Task: estimate the r2SCAN+rVV10 result for VPd [P2/m].
Answer: energy of formation -0.2 eV/atom

Q: What does PBEsol give for RbCsBr2 [P-6m2, No. 187] (superlattice with 1/1 periodicity)?
A: The highest zone-centre vibration of the computed cell is 94.60 cm⁻¹.

Task: estimate the LDA result for ZnHg2MgTe4 [I-42m, No. 121].
Answer: volume 32 Å³/atom

Q: What does HSE06 give for Ba2AlGa3O8 [P1]?
A: The longitudinal speed of sound in a polycrystal is 5.019 km/s, the transverse speed of sound in a polycrystal is 2.640 km/s and the elastic Debye temperature is 351.5 K.

Q: What does SOGGA give for Zn2MgS2Se [I-4m2, No. 119]?
A: The lowest optical phonon at the zone centre (negative if imaginary) is 71.37 cm⁻¹, the mean electronic relative permittivity is 5.739 and the long-wavelength refractive index (mean over directions) is 2.396.

Q: What does HSE06 give for GaIn [Cmcm, No. 63]?
A: The density of states within about 0.2 eV of the Fermi level is 0.365 states/eV per atom and the mean Fermi velocity is 12.89 10⁵ m/s.

Task: estimate the PET-MAD-S 1.6 (machine-learned potential) result for Zn6Ti3Si2Ge [C2/m, No. 12].
Answer: shear modulus (Hill average) 57.16 GPa, Young's modulus (Hill average) 145.7 GPa, highest zone-centre vibration of the computed cell 324.7 cm⁻¹, energy of mixing from TiZn2Si and TiZn2Ge in the P4/mmm structure 0.749 meV/atom, Poisson's ratio (Hill average) 0.275 and longitudinal speed of sound in a polycrystal 5.349 km/s

Task: estimate the DD-r2SCANH result for Zn2BeTe3 [Imm2, No. 44].
Answer: calculated band gap 3.1 eV

Task: estimate the PBEsol result for Al2Cu3PdZr2 [P3m1, No. 156].
Answer: elastic constant C33 256.4 GPa, elastic constant C44 62.18 GPa, Poisson's ratio (Hill average) 0.297, longitudinal speed of sound in a polycrystal 5.742 km/s, transverse speed of sound in a polycrystal 3.086 km/s and elastic Debye temperature 411.3 K

Task: estimate the PET-OMAD-S (machine-learned potential) result for NbTa4VC6 [P-3m1, No. 164].
Answer: energy of formation -0.6 eV/atom

Task: estimate the r2SCAN result for CaTi2S5 [C2].
Answer: calculated smallest direct gap 0.875 eV

Task: estimate the HSEsol+SOC result for AlIr2ZrY [I-4m2, No. 119].
Answer: density of states within about 0.2 eV of the Fermi level 0.492 states/eV per atom